Computed values

At the HISS level, V on Si's site near the interface of nitrided SiO2 on the polar faces of 4H-SiC (3.1 Å into the 4H-SiC from interface 1, the Si face, (0001), of 4H-SiC against nitrided SiO2) (remark: one site in one model; shallow levels aren't counted) shows a lowest-formation-energy charge state with the Fermi level at the valence band edge of 4H-SiC of 1 e and a q at E_F = E_CBM (4H-SiC) of -1 e.
According to TASK, a C dangling bond (backed by three Si) with the C replaced by B, near the interface of Al2O3 on 4H-SiC(0001) (interface 2 (Al2O3 on the carbon face, (000-1), of 4H-SiC), 1.1 Å into the 4H-SiC) (remark: one site in one model; shallow levels aren't counted) has a lowest-formation-energy charge state with the Fermi level at the valence band edge of 4H-SiC of 1 e and a q at E_F = E_CBM (4H-SiC) of -2 e.